## Pd<sub>4</sub>Pt<sub>4</sub>Sn (space group I4/mmm, no. 139)
r2SCAN results
mean Bader basin volume (Pd): 14.7 Å³
mean Bader basin volume (Pt): 16.7 Å³
mean Bader basin volume (Sn): 14.0 Å³